DFT results

crystal & method & remark & electron barrier [eV] & hole barrier [eV] & expt. \\
\hline
I4/mcm Ta2Si(101) on F-43m BAs(110) & r²SCAN+rVV10 with HSE06 band edges & this method failed a lab check: a barrier's change between two metals on one substrate & 1.31 & 0.445 & - \\
TaS$_2$(0001) [P6$_3$/mmc] on top of CdS(10$\bar{1}$0) [P6$_3$mc] & r²SCAN+rVV10 with HSE06 band edges & this method failed a lab check: a barrier's change between two metals on one substrate & 1.56 & 0.628 & - \\
YMg(100) [Pm$\bar{3}$m] on top of ZnSnAs$_2$(100) [I$\bar{4}$2d] & r²SCAN+rVV10 with HSE06 band edges & this method failed a lab check: a barrier's change between two metals on one substrate & 0.270 & 0.374 & - \\
ZrTe$_3$(001) [P2$_1$/m] on top of MgAl$_2$O$_4$(110) [Fd$\bar{3}$m] & r²SCAN+rVV10 with HSE06 band edges & this method failed a lab check: a barrier's change between two metals on one substrate & 4.78 & 2.49 & - \\
Mo$_2$N(001) [I4$_1$/amd] on top of GaS(0001) [P6$_3$/mmc] & r²SCAN+rVV10 with HSE06 band edges & this method failed a lab check: a barrier's change between two metals on one substrate & 0.372 & 1.91 & - \\
K/Si(001) Schottky contact & r²SCAN with HSE06 band edges & - & 0.608 & 0.511 & K on Si: Schottky barrier for electrons = 0.73 eV ((111) face, 80 K, n-type Si, polycrystalline metal, UHV cleaved, C-V) \\
MnSb(10$\bar{1}$1) [P6$_3$/mmc] on top of PrOBr(001) [P4/nmm] & r²SCAN+rVV10 with HSE06 band edges & this method failed a lab check: a barrier's change between two metals on one substrate; 4f levels left out & 0.976 & 4.40 & - \\
Fm-3m YSe(100) on P63/mmc InGaO3(11-20) & r²SCAN+rVV10 with HSE06 band edges & this method failed a lab check: a barrier's change between two metals on one substrate & -0.482 & 3.78 & - \\